compound & space group & system & theory & remark & result & experimental value \\
\hline
VInP₂I₂ & No. 187 & +1% biaxial strain in the (0001) plane & MS2 & - & density of electronic states g(E) within roughly 0.2 eV on either side of the Fermi level 0.400 states/eV per atom & - \\
aluminum orthotantalate & No. 115 & - & PBE & doubtful & hole effective mass m_h* harmonically averaged over directions 1.007 m₀ & - \\
Na5AuO2S & P4/mmm & -0.8% biaxial strain in the (001) plane & PET-OMAD-S (machine-learned potential) & - & atomic volume 19 Å³ per atom & - \\
BiInSe2Te & - & sheet & PBE & - & mean nearest-neighbor separation 2.855 Å; thickness between the outermost atoms 7.134 Å; a-axis length 4.191 Å; b-axis length 7.276 Å; mean bond length between the In site and its 6 nearest neighbours 2.966 Å & - \\
W & Im-3m & - & PBEsol & - & K_0 326 GPa & bulk modulus = 323.2 GPa (298 K, isothermal) \\
neodymium copper oxide & No. 69 & - & HSE06 & - & magnetization M 0.0 μB/atom & - \\
Ba2SrSeO6 & Fm-3m & - & PBEsol & - & CBM effective mass 0.49 m₀ & - \\
Ni₂Pt₂IrSi₄ & No. 156 & - & MACE-MPA-0 (machine-learned potential) & - & ΔH_f -0.3 eV atom⁻¹ & - \\
ordered CoSi₀.₅Ge₀.₅ & No. 123 & +2% uniaxial strain along [110] & PET-OMat-S (machine-learned potential) & - & atomic volume 12 Å³ per atom & - \\
Pb₂SbVO₆ & No. 38 & - & LDA & doubtful: it includes the strain energy of another functional's geometry & ΔH_f -1.8 eV atom⁻¹ & - \\
PdPtCo₂ & No. 65 & no spin & PBE & - & a-axis length 5.351 Å; b-axis length 7.236 Å; unit cell dimension c 2.678 Å; mass density 13.43 g cm⁻³; mean nearest-neighbor separation 2.618 Å & - \\
Ni₃RuGe₂Si₂ & No. 6 & - & TPSS & doubtful: it includes the strain energy of another functional's geometry & ΔH_f -0.4 eV atom⁻¹ & - \\